reaction CoCp2(g) + 10/3 SiH2Cl2(g) → CoSi2(s) + 2/3 CpH(g) + 4/3 SiHCl3(g) + 10/3 C2H2(g) + H2(g) + 8/3 HCl(g); RPBE//rev-vdW-DF2 (remark: this method missed its lab check, putting depositions too far uphill); electronic energy of reaction: 6.54 eV; reaction free energy ΔG(T = 200 °C, pi = 1 bar for each gas): 3.10 eV; reaction free energy ΔG(T = 300 °C, pi = 1 bar for each gas): 2.45 eV; reaction free energy ΔG(T = 400 °C, pi = 1 bar for each gas): 1.79 eV
GaP, Si-Mg pair (Si_{Ga}–Mg_{Ga}), charge 0; r²SCAN (remark: such values missed their lab check, which had only other elements; one k-point can split like atoms by about 0.3 eV); initial-state chemical shift of the Ga 2p binding energy with respect to the defect-free host, averaged over 2 atoms located 5.1 Å from the center of the defect: 0.18 eV; initial-state Ga 2p BE shift vs. pristine bulk (one atom, 5.8 Å from defect center): 0.13 eV
4H-SiC(0001) surface with each topmost Si atom terminated by one H, gain peak (mostly the Si-H stretch of SiH bonded to three C) in the infrared difference spectrum (after less before, reacting groups only, field normal to the surface, 20 cm-1 line width) of the step Si-H* + Hf(NMe2)4 → Si-Hf(NMe2)3* + HNMe2, 1.0 nm² cell; r²SCAN+rVV10 (remark: not checked against measurements; the product may have lower forms); IR intensity gained per cell (single-line equivalent at equal height): 81 km/mol
hydroxylated α-Al2O3(1-102) with terminal and bridging OH densities of 4.1 and 4.1 nm⁻², band of the symmetric C-H stretch of CH3 bonded to Si (3 modes per cell) at the reacting site after the step O-H* + SiMe3(NMe2) → O-SiMe3* + HNMe2, 1.2 nm² cell; r²SCAN+rVV10 (remark: the product may have lower forms); average length of the bonds undergoing the stretching vibration: 1.096 Å; k∥ (Cartesian, interatomic, along the bond): 29.5 eV/Å²